crystal, symmetry, method, formation energy per atom [eV per atom]
Ba₂ScBiO₆, Fm3̄m, r2SCAN+rVV10, -2.76